{"formula": "BiTe", "sg": "P-3m1", "case": "neutral Bi vacancy (site 2 of 3), 36-atom cell", "xc": "PBE+D3(BJ)", "calculated gap between filled and empty levels [eV]": 0.000}